orthorhombic IrYbSb (space group Pnma) was studied in DFT (r2SCAN), where its Bader partial charge averaged over Yb sites equals 1.47 e, its Bader partial charge averaged over Ir sites equals -1.46 e and its Bader partial charge averaged over Sb sites equals -0.02 e. Within DFT (r2SCAN), rhombohedral Zn15Mg2Ba2 (space group R-3m) is found to have a Bader partial charge averaged over Ba sites of 1.09 e, a Bader partial charge averaged over Mg sites of 1.49 e and a Bader partial charge averaged over Zn sites of -0.34 e.